DFT results

## alpha-quartz SiO2 (P3221), C on Si's site next to a vacancy of O, in its lowest form at each charge
DD-r2SCAN results
remark: depends on the cell's size; not checked against measurements
pressure coefficient of the transition level's height above the valence band (-1/-2): 99 meV/GPa
pressure coefficient of the transition level's depth below the conduction band (-1/-2): 30 meV/GPa

## rhombohedral perovskite lanthanum aluminate, substitutional magnesium on the aluminum site, most stable geometry for each charge state
HSEsol results
remark: rough, as the host's stress is far from linear; not checked against measurements
pressure coefficient of the transition level's height above the valence band (0/-1): -2 meV/GPa
pressure coefficient of the transition level's depth below the conduction band (0/-1): -9 meV/GPa